{"formula": "a-La2Si2O7", "case": "reaction Si-O + CH3OH → Si-OCH3 + H-O of one molecule with one Si-O bond, at one 1.63 Å bond picked for a low transition state and for a low product, with the attacked Si bonded to 4 O, and the leaving O to 1 Si and 2 La at angles of 100° and 130° to the bond, in the product", "xc": "r2SCAN+rVV10", "remark": "a learned potential made the glass; other bonds change too", "distance between the attacked Si and the leaving O [Å]": 3.16, "r(Si_attacked–O_molecule) [Å]": 1.68, "d(O_molecule–H_transferred) [Å]": 3.29, "leaving O–transferred H separation [Å]": 0.98}